DFT results

monoclinic Ba₂Cu₂Cd₂Te₅ (C2/m, No. 12) | r2SCAN | directionally averaged hole effective mass (harmonic mean) 0.321 mₑ | VRH shear modulus G 16.17 GPa | VRH Young's modulus 41.72 GPa | ν_H 0.290 | longitudinal acoustic velocity (polycrystalline average) 3.017 km s⁻¹